Crystal	Case	Functional	Remark	Stable charge from the valence band maximum to the conduction band minimum of Si0.5Ge0.5 [e]
Si dangling bond (backed by one Ge, one O and one Si) with added F near the interface of SiO2 on Si0.5Ge0.5(001) strained to Si	Si0.5Ge0.5 side of interface 2, d = 0.7 Å	HSE06	one site in one model; shallow levels aren't counted; a lower structure may be missing	0.00